Simulation summary

When N on O's site in rutile GeO2 in P42/mnm (net spin 0 μB at charge +3 and 1 μB at charge +2) is calculated with r2SCAN (remark: it has rearranged away from the named sites; one charge is never the lowest (negative U); the same atoms are lower as another defect; one charge would lose its carrier to a band; this method missed its lab check), the transition level above valence band (+3/+2) is -0.62 eV and the transition level below conduction band (+3/+2) is 3.12 eV.
When freestanding monolayer h-BN with Pb substituted at the N site is calculated with r2SCAN+rVV10 (remark: such values missed their lab check), the transition level above valence band (+2/+1) is -1.70 eV, the transition level relative to the vacuum level (+2/+1) is -7.74 eV, the transition level above valence band (+1/0) is 1.06 eV, the transition level relative to the vacuum level (+1/0) is -4.98 eV, the transition level above valence band (0/-1) is 3.48 eV and the transition level relative to the vacuum level (0/-1) is -2.56 eV.
We ran r2SCAN on a S-on-O substitution neighboring interstitial H in monoclinic hafnium oxide in P2_1/c (on the O site with 3 Hf neighbours at a mean 2.08 Å, net spin 0 μB at charge +1 and 1 μB at charge 0) (remark: one charge is never the lowest (negative U); this method missed its lab check) and found that its transition level above valence band (+1/0) is 4.53 eV and its transition level below conduction band (+1/0) is 0.06 eV.
We ran HSE06 on a N-on-O substitution in bixbyite dysprosium oxide (remark: the host's gap may be too narrow; not checked against measurements; 4f levels left out) and found that its transition level above valence band (+4/+2) is 1.21 eV and its transition level below conduction band (+4/+2) is 4.25 eV.
We ran HISS on a Mn-on-Al substitution in wurtzite aluminum nitride (net spin 2 μB at charge +2 and 3 μB at charge +1) (remark: this method missed its lab check) and found that its transition level above valence band (+2/+1) is 0.82 eV and its transition level below conduction band (+2/+1) is 5.80 eV.
We ran DD-RSH-CAM on a Rh-on-Al substitution in AlIn3As4 in P-43m (an ordered alloy) (remark: spin-orbit coupling matters here, and is left out; less sure for a partly filled d or f shell; a charge may not be stable) and found that its transition level above valence band (+2/+1) is 0.12 eV, its transition level below conduction band (+2/+1) is 1.03 eV, its transition level above valence band (+1/0) is 0.39 eV, its transition level below conduction band (+1/0) is 0.76 eV, its transition level above valence band (0/-1) is 0.59 eV and its transition level below conduction band (0/-1) is 0.57 eV.
We ran DD-r2SCAN on a C-on-Si antisite neighboring a P-on-Si substitution in 4H-silicon carbide in P6_3mc (in its lowest form at each charge) (remark: not checked against measurements) and found that its transition level above valence band (+1/-1) is 3.08 eV, its pressure coefficient of the transition level's height above the valence band (+1/-1) is 17 meV/GPa and its pressure coefficient of the transition level's depth below the conduction band (+1/-1) is -14 meV/GPa.
We ran HSE06 on a substitutional Na impurity in cubic diamond (carbon) (net spin 3 μB at charge 0 and 2 μB at charge -1) (remark: the spin is unsure) and found that its transition level above valence band (0/-1) is 3.29 eV and its transition level below conduction band (0/-1) is 2.00 eV.
We ran r2SCAN on a Ga-on-Zn antisite neighboring a vacant In site in IGZO (InGaZnO4) in P2/m (with its cations ordered, on the In site with 6 O neighbours at a mean 2.19 Å, net spin 2 μB at charge +2 and 1 μB at charge +1) (remark: the same atoms are lower as another defect; one charge would lose its carrier to a band; this method missed its lab check) and found that its transition level above valence band (+2/+1) is -0.13 eV and its transition level below conduction band (+2/+1) is 1.93 eV.
We ran HISS on a Re-on-Al substitution in corundum (alumina) (net spin 2 μB at charge 0 and 1 μB at charge -1) (remark: this method missed its lab check) and found that its transition level above valence band (0/-1) is 6.76 eV and its transition level below conduction band (0/-1) is 2.69 eV.
When a Ba-on-Al substitution in Al3YN4 in Cm (an ordered alloy, on the 2a site with 4 N neighbours at a mean 1.96 Å) is calculated with HSE06 (remark: the host's gap may be too narrow; not checked against measurements), the transition level above valence band (0/-1) is 0.63 eV and the transition level below conduction band (0/-1) is 3.10 eV.
We ran DD-r2SCAN on an As-on-N substitution neighboring a vacant N site in wurtzite gallium nitride (net spin 0 μB at charge +3 and 1 μB at charge +2, in a metastable form at charge +2) (remark: one charge is never the lowest (negative U)) and found that its transition level above valence band (+3/+2) is 0.76 eV and its transition level below conduction band (+3/+2) is 2.93 eV.
We ran r2SCAN+rVV10 + SOC on Zr adatom on a freestanding 2H-MoSe2 monolayer (remark: such values missed their lab check) and found that its transition level above valence band (+2/+1) is -0.05 eV, its transition level below conduction band (+2/+1) is 1.51 eV and its transition level relative to the vacuum level (+2/+1) is -5.53 eV.
When Pd on Cd's site in wurtzite CdSe in P63mc is calculated with r2SCAN+rVV10 with HSE06 band edges (remark: spin-orbit coupling matters here, and is left out; less sure for a partly filled d or f shell), the transition level above valence band (+1/0) is 0.45 eV, the transition level below conduction band (+1/0) is 1.13 eV, the transition level above valence band (0/-1) is 1.28 eV and the transition level below conduction band (0/-1) is 0.30 eV.
We ran r2SCAN+rVV10 with HSE06 band edges on a Gd-on-Mo substitution in 3R-molybdenum disulfide in R3m (remark: the carriers may be the host's own; this method missed its lab check; 4f levels left out) and found that its transition level above valence band (-1/-2) is 0.80 eV and its transition level below conduction band (-1/-2) is 0.62 eV.
When the Ni adatom on the Se side of free-standing monolayer Janus 2H-WSSe is calculated with r2SCAN+rVV10 (remark: such values missed their lab check), the transition level above valence band (+1/0) is -0.13 eV, the transition level below conduction band (+1/0) is 1.98 eV, the transition level relative to the vacuum level (+1/0) is -5.80 eV, the transition level above valence band (0/-1) is 2.22 eV, the transition level below conduction band (0/-1) is -0.37 eV and the transition level relative to the vacuum level (0/-1) is -3.45 eV.
We ran HSE06 on interstitial Co in MgAl2O4 spinel in Fd-3m (remark: a lower state may be missing; less sure for a partly filled d or f shell; the host's gap may be too narrow; this method missed its lab check) and found that its transition level above valence band (0/-1) is 6.72 eV and its transition level below conduction band (0/-1) is 0.46 eV.
When interstitial Si in AlInP2 in P-4m2 is calculated with DD-RSH-CAM (remark: a lower state may be missing; this method missed its lab check), the transition level above valence band (+2/0) is 1.28 eV and the transition level below conduction band (+2/0) is 1.09 eV.
When a Si-on-Hf antisite in hafnon (hafnium silicate) (net spin 0 μB at charge 0 and 1 μB at charge -1) is calculated with HISS (remark: this method missed its lab check), the transition level above valence band (0/-1) is 5.85 eV and the transition level below conduction band (0/-1) is 2.36 eV.
We ran DD-r2SCAN on a Si-on-P substitution in zincblende gallium phosphide (net spin 1 μB at charge 0 and 0 μB at charge -1) and found that its transition level above valence band (0/-1) is 0.25 eV and its transition level below conduction band (0/-1) is 2.11 eV. As measured, GaP (F-43m) has a defect level above the valence band of 0.203 eV (for Si, acceptor, P site, optical or Hall). As measured, GaP (zincblende, F-43m) has a defect level above the valence band of 0.203 eV (for Si, acceptor).
We ran DD-RSH-CAM on a Zr-on-Al substitution in Al3InP4 in P-43m (an ordered alloy) (remark: less sure for a partly filled d or f shell; this method missed its lab check) and found that its transition level above valence band (+1/0) is 1.71 eV and its transition level below conduction band (+1/0) is 0.84 eV.
We ran r2SCAN+rVV10 with HSE06 band edges on a Rh-on-Pb substitution in galena (lead sulfide) (remark: spin-orbit coupling matters here, and is left out; less sure for a partly filled d or f shell; this method missed its lab check) and found that its transition level above valence band (+1/0) is 0.61 eV and its transition level below conduction band (+1/0) is 0.20 eV.
When a Cl-on-Te substitution in zincblende cadmium telluride is calculated with DD-RSH-CAM (remark: spin-orbit coupling matters here, and is left out; a charge may not be stable; this method missed its lab check), the transition level above valence band (+1/-1) is 1.95 eV and the transition level below conduction band (+1/-1) is 0.01 eV.
We ran DD-r2SCAN on Pd on Zr's site in monoclinic ZrO2 in P21/c (net spin 0 μB at charge -2 and 1 μB at charge -3) and found that its transition level above valence band (-2/-3) is 4.48 eV and its transition level below conduction band (-2/-3) is 1.53 eV.
We ran G₀W₀@r2SCAN + r2SCAN relaxation energies on a Nb-on-Be substitution in wurtzite beryllium oxide (remark: less sure for a partly filled d or f shell; an unsure finite-size correction; the host's gap may be too narrow; not converged with the cell's size; not checked against measurements) and found that its transition level above valence band (+3/+2) is 3.26 eV and its transition level above valence band (-3/-4) is 10.11 eV.
We ran HSE06 on a vanadium-on-Sb substitution in antimonselite (antimony selenide) (on the 4c site with 5 Se neighbours at a mean 2.84 Å) (remark: less sure for a partly filled d or f shell; a charge may not be stable; this method missed its lab check) and found that its transition level above valence band (-1/-2) is 1.40 eV and its transition level below conduction band (-1/-2) is 0.04 eV.
When Ag_i in a-C:H with 36 at.% H (mean over cells' lowest sites) is calculated with PBEsol on r2SCAN geometries (remark: not checked against measurements; the glass is a bond-switching model; charge or spin leaves the guest in some cells; an electronic state is unsure), the transition level above valence band (+1/0) is 1.19 eV and the transition level above valence band (0/-1) is 1.76 eV.
When Nb on Ge's site in diamond-cubic Ge in Fd-3m (in its lowest form at each charge) is calculated with DD-r2SCAN, the transition level above valence band (0/-1) is 0.07 eV, the pressure coefficient of the transition level's height above the valence band (0/-1) is 5 meV/GPa and the pressure coefficient of the transition level's depth below the conduction band (0/-1) is 44 meV/GPa.
We ran DD-RSH-CAM + a hydrogenic model with r2SCAN's band mass on interstitial K in anosovite-type tantalum(V) nitride (remark: a lower state may be missing; this method missed its lab check) and found that its transition level above valence band (+1/0) is 2.31 eV and its transition level below conduction band (+1/0) is 0.00 eV.
We ran DD-RSH-CAM on Ir on Ti's site in Pb2ZrTiO6 in R3m (remark: spin-orbit coupling matters here, and is left out; less sure for a partly filled d or f shell) and found that its transition level above valence band (+2/+1) is 1.03 eV, its transition level below conduction band (+2/+1) is 3.39 eV, its transition level above valence band (+1/0) is 1.44 eV, its transition level below conduction band (+1/0) is 2.97 eV, its transition level above valence band (0/-1) is 1.84 eV and its transition level below conduction band (0/-1) is 2.58 eV.
We ran HSE06 on a substitutional As impurity neighboring interstitial Cl in diamond cubic silicon (net spin 0 μB at charge +2 and 1 μB at charge +1) (remark: one charge is never the lowest (negative U); the pair isn't bound at some charges) and found that its transition level above valence band (+2/+1) is 0.60 eV and its transition level below conduction band (+2/+1) is 0.54 eV.
We ran r2SCAN+rVV10 with HSE06 band edges on an Au-on-Hf substitution in 1T-hafnium disulfide (remark: spin-orbit coupling matters here, and is left out; less sure for a partly filled d or f shell; a charge may not be stable) and found that its transition level above valence band (+1/0) is 0.60 eV and its transition level below conduction band (+1/0) is 1.26 eV.